Computed values

Compound  Symmetry  Case  Functional  Remark  Result
monoclinic HfO2  P21/c  La on Hf's site next to Zr on Hf's site, net spin 2 μB at charge +1 and 1 μB at charge 0  HISS  -  mass-weighted displacement ΔQ between the charge states (+1/0) 2.64 amu^½ Å; largest displacement of an atom between the charge states (+1/0) 0.28 Å
ordered Hf<sub>0.5</sub>Zr<sub>0.5</sub>O<sub>2</sub>  Pc  tungsten-hydrogen pair (W<sub>Hf</sub>–H<sub>i</sub>), net spin 1 μB at charge +2 and 2 μB at charge +1, in a metastable form at charge +2  DFT-HSE06  the pair isn't bound at some charges  mass-weighted displacement ΔQ between the charge states (+2/+1) 1.34 amu^½ Å; largest displacement of an atom between the charge states (+2/+1) 0.09 Å
α-Al2O3  R-3c  Ga on Al's site next to interstitial H, net spin 1 μB at charge -2 and 0 μB at charge -3, in a metastable form at charge -2  DD-r2SCAN  it has rearranged away from the named sites; the pair isn't bound at some charges  mass-weighted displacement ΔQ between the charge states (-2/-3) 2.06 amu^½ Å; largest displacement of an atom between the charge states (-2/-3) 0.27 Å
4H-SiC  -  pair made of a vanadium substitutional on silicon and a vacant carbon site, on the hexagonal site of C and the quasi-cubic site of Si, net spin 0 μB at charge -1 and 1 μB at charge -2, in a metastable form at charge -1  HISS  may be a broken-symmetry spin state  mass-weighted displacement ΔQ between the charge states (-1/-2) 1.36 amu^½ Å; largest displacement of an atom between the charge states (-1/-2) 0.14 Å
bixbyite In2O3  Ia-3  Ga on In's site next to a vacancy of In, on the In site with 6 O neighbours at a mean 2.18 Å and the In site with 6 O neighbours at a mean 2.19 Å, net spin 1 μB at charge -2 and 0 μB at charge -3, in a metastable form at charge -2  DFT-HSE06  one charge is never the lowest (negative U)  mass-weighted displacement ΔQ between the charge states (-2/-3) 2.94 amu^½ Å; largest displacement of an atom between the charge states (-2/-3) 0.17 Å
α-quartz SiO<sub>2</sub>  -  zirconium-vacancy pair (Zr<sub>Si</sub>–Va<sub>O</sub>), net spin 1 μB at charge +1 and 0 μB at charge 0  DD-r2SCAN  one charge is never the lowest (negative U)  mass-weighted displacement ΔQ between the charge states (+1/0) 2.50 amu^½ Å; largest displacement of an atom between the charge states (+1/0) 0.30 Å
zinc blende GaAs  F-43m  silicon-vacancy pair (Si<sub>As</sub>–Va<sub>As</sub>), net spin 1 μB at charge -1 and 0 μB at charge -2, in a metastable form at charge -1  HISS  one charge is never the lowest (negative U); the pair isn't bound at some charges  mass-weighted displacement ΔQ between the charge states (-1/-2) 9.98 amu^½ Å; largest displacement of an atom between the charge states (-1/-2) 0.77 Å
β-Si3N4  P63/m  C on Si's site next to C on Si's site, net spin 1 μB at charge +1 and 0 μB at charge 0, in a metastable form at charge 0  DD-r2SCAN  the pair isn't bound at some charges  mass-weighted displacement ΔQ between the charge states (+1/0) 1.00 amu^½ Å; largest displacement of an atom between the charge states (+1/0) 0.15 Å
wurtzite AlN  P63mc  Ir on Al's site, net spin 3 μB at charge -1 and 2 μB at charge -2  DD-r2SCAN  -  mass-weighted displacement ΔQ between the charge states (-1/-2) 5.22 amu^½ Å; largest displacement of an atom between the charge states (-1/-2) 0.35 Å
Si-I  -  tin-tellurium pair (Sn<sub>Si</sub>–Te<sub>Si</sub>), net spin 0 μB at charge +2 and 1 μB at charge +1  DFT-r2SCAN  depends on the cell's size  mass-weighted displacement ΔQ between the charge states (+2/+1) 0.76 amu^½ Å; largest displacement of an atom between the charge states (+2/+1) 0.04 Å
monoclinic ZrO2  P21/c  N on O's site, on the O site with 3 Zr neighbours at a mean 2.09 Å, net spin 1 μB at charge 0 and 0 μB at charge -1, in a metastable form at charge -1  DD-r2SCAN  one charge is never the lowest (negative U)  mass-weighted displacement ΔQ between the charge states (0/-1) 2.19 amu^½ Å; largest displacement of an atom between the charge states (0/-1) 0.14 Å
rutile GeO<sub>2</sub>  P4<sub>2</sub>/mnm  cadmium substitutional on germanium (Cd<sub>Ge</sub>), net spin 2 μB at charge 0 and 1 μB at charge -1  DFT-HSE06  -  mass-weighted displacement ΔQ between the charge states (0/-1) 0.90 amu^½ Å; largest displacement of an atom between the charge states (0/-1) 0.07 Å